{"formula": "Sr2Ga2Ge", "sg": "C2/m", "case": "(010) facet, thickness t = 8.4 Å", "xc": "HSE06", "remark": "doubtful: it includes the strain energy of another functional's geometry", "surface formation energy [J/m2]": 0.74}
{"formula": "Sc3CoIn3Ge2", "sg": "P-62m", "case": "(10-10) facet, thickness t = 18.2 Å", "xc": "LDA", "remark": "doubtful: it includes the strain energy of another functional's geometry", "surface formation energy [J/m2]": 1.17}